Calculated properties

Experiment gives ZnO (phase not stated) a band gap of 3.2 eV (near room temperature). According to r²SCAN, rock salt zinc(II) oxide has a calculated band gap of 1.57 eV.
According to HSE06, Li2AlRhO4 [P2/m] has a calculated band gap of 3.64 eV.